{"compound": "PtPdNi₂Si₄ (platinum palladium nickel silicide)", "space_group": "Pm", "system": "uniaxial strain ∥ [010]: +1.5%", "method": "GGA-PBE", "longest Pd bond length in the first coordination shell [Å]": 2.826, "average Poisson strain [%]": -0.574}
{"compound": "Nb₂CN", "space_group": "P4/mmm", "system": "under +4.5% shear between [001] and [110]", "method": "r²SCAN", "mean nearest-neighbor separation [Å]": 2.222, "shortest N–X distance (X in the first shell) [Å]": 2.222, "longest N bond length in the first coordination shell [Å]": 2.224}
{"compound": "In₃GaAlP₅ (indium gallium aluminum phosphide)", "space_group": "Cm", "method": "GGA-PBE", "density ρ [g/cm^3]": 4.119, "mean nearest-neighbor separation [Å]": 2.439, "lattice constant a [Å]": 13.54, "cell length b [Å]": 4.083, "lattice parameter c [Å]": 9.989, "angle β between the conventional lattice vectors a and c [degrees]": 119.5}
{"compound": "BaSrHf₂O₆ (barium strontium hafnium oxide)", "space_group": "P4/mmm", "system": "P = 5 GPa", "method": "GGA-PBE", "atomic volume [Å3/atom]": 14.2}
{"compound": "SrAuBi", "space_group": "P63/mmc", "system": "+1% biaxial strain in the (10-10) plane", "method": "GGA-PBE", "softest optical mode frequency at q = 0 (negative if unstable) [cm⁻¹]": -25.02}
{"compound": "B2NP", "space_group": "P3m1", "method": "GGA-PBE", "elastic stiffness coefficient c13 [GPa]": 55.32, "elastic stiffness coefficient c33 [GPa]": 643.8, "elastic stiffness coefficient c44 [GPa]": 166.7}
{"compound": "HfPtS₂Se₂", "system": "sheet", "method": "GGA-PBEsol", "calculated direct band gap [eV]": 0.925}
{"compound": "Li₂Co₂Ta₂O₉ (lithium cobalt tantalum oxide)", "space_group": "P-3c1", "method": "r²SCAN", "largest local magnetic moment (spin contribution) [μ_B]": 0.000}